DFT results

Within r²SCAN, Os on W's site in WC in P-6m2 (remark: not checked against measurements) is found to have a heat of solution of osmium (references: bulk Os and bulk W) of 1.01 eV.
Within r2SCAN ΔSCF on r2SCAN+rVV10 geometries, a C atom (in C4H11GaN2; bonded to 2 H and N) of the adsorbed product of the step O-Ga(NMe2)2* + H → O-Ga(NMe2)(NMeCH2)* + H2 (earlier: Ga(NMe2)3 monomer binds at O-H and loses NMe2 as HNMe2) on α-cristobalite SiO2(101) with 4.9 single silanols per nm² (coverage 0.61 per nm²) (remark: its lab check passed, but had no case like this; the product may have lower forms) is found to have a C 1s core-level binding energy (CLBE, from the surface's pre-adsorption vacuum level, aligned to one measured peak) of 290.24 eV.